trigonal LaCrTeO6 in P312 by MACE-MPA-0 (machine-learned potential) → energy relative to the P-31c order 8.328 meV/atom
trigonal lithium calcium aluminum fluoride in P312 by RPBE (remark: doubtful: it includes the strain energy of another functional's geometry) → energy relative to the P-31c order 1.797 meV/atom